Simulation summary

Q: What does DFT (r2SCAN) give for rhombohedral MnW₈Nb [R3m, rhombohedral] (NSP calculation)?
A: The formation energy per atom is 0.08 eV/atom.

Task: estimate the DFT (r2SCAN) result for orthorhombic Pt₂Ir₂Ba₂B [Imm2, orthorhombic].
Answer: formation energy per atom -0.55 eV/atom

Q: What does DFT (r2SCAN) give for hexagonal Fe₃Nb₂Zr₁₄ [P6/mmm, hexagonal] (remark: the magnetic order is undecided)?
A: The magnetic moment is 0.00 μB/atom.

Task: estimate the r²SCAN+rVV10 result for orthorhombic AlCuNa₂P₂ [Ibam, orthorhombic].
Answer: atomic volume 17.7 Å3/atom